formula  symmetry  functional  result
La3IrAu  Cmcm  DFT-r2SCAN  average Bader volume of La 26.6 Å^3; average Bader volume of Ir 34.2 Å^3; average Bader volume of Au 38.0 Å^3
Ir2NTi6  C2/m, #12  DFT-r2SCAN  average Bader volume of Ti 11.0 Å^3; average Bader volume of Ir 28.6 Å^3; average Bader volume of N 10.8 Å^3
LaRh2Zn3  P6/mmm, #191  DFT-r2SCAN  average Bader volume of La 21.9 Å^3; average Bader volume of Rh 19.2 Å^3; average Bader volume of Zn 14.8 Å^3
C9H12CuN4O4  P-1, #2  r2SCAN+rVV10  average Bader volume of Cu 11.5 Å^3; average Bader volume of C 9.0 Å^3; average Bader volume of O 17.3 Å^3; average Bader volume of N 13.1 Å^3; average Bader volume of H 4.7 Å^3
B4PaRu  Cmmm, #65  DFT-r2SCAN  average Bader volume of Pa 16.8 Å^3; average Bader volume of Ru 13.6 Å^3; average Bader volume of B 7.9 Å^3
Ti3Rh2IrGa3  P-62m  DFT-r2SCAN  average Bader volume of Ti 10.0 Å^3; average Bader volume of Rh 20.4 Å^3; average Bader volume of Ir 20.9 Å^3; average Bader volume of Ga 14.1 Å^3
cubic antiperovskite Mg3NP  -  DFT-r2SCAN  average Bader volume of Mg 5.5 Å^3; average Bader volume of P 36.3 Å^3; average Bader volume of N 18.8 Å^3
MoPd6Cu  P4/mmm  DFT-r2SCAN  average Bader volume of Mo 13.1 Å^3; average Bader volume of Pd 15.2 Å^3; average Bader volume of Cu 11.7 Å^3
FeRu6Ta5  Immm, #71  DFT-r2SCAN  average Bader volume of Ta 13.1 Å^3; average Bader volume of Fe 12.2 Å^3; average Bader volume of Ru 17.8 Å^3
Ni8Rh6Zn  P-1, #2  DFT-r2SCAN  average Bader volume of Ni 10.7 Å^3; average Bader volume of Rh 14.6 Å^3; average Bader volume of Zn 10.4 Å^3
SSeSn  C2/m, #12  r2SCAN+rVV10  average Bader volume of Sn 15.5 Å^3; average Bader volume of Se 31.4 Å^3; average Bader volume of S 28.4 Å^3
In2Ni9Zr  R-3m, #166  DFT-r2SCAN  average Bader volume of Zr 13.6 Å^3; average Bader volume of Ni 12.2 Å^3; average Bader volume of In 16.0 Å^3
F6MgSrV  P-31c, #163  r2SCAN+U  average Bader volume of Sr 17.6 Å^3; average Bader volume of Mg 4.4 Å^3; average Bader volume of V 10.6 Å^3; average Bader volume of F 15.9 Å^3
B12ScY  P4/mmm, #123  DFT-r2SCAN  average Bader volume of Y 15.0 Å^3; average Bader volume of Sc 12.6 Å^3; average Bader volume of B 9.0 Å^3
Ge4Ir2Pt  C2/m, #12  DFT-r2SCAN  average Bader volume of Ir 20.1 Å^3; average Bader volume of Pt 20.5 Å^3; average Bader volume of Ge 16.1 Å^3
BaSr4Nb5O15  P4/mmm  DFT-r2SCAN  average Bader volume of Ba 21.2 Å^3; average Bader volume of Sr 16.6 Å^3; average Bader volume of Nb 9.8 Å^3; average Bader volume of O 13.0 Å^3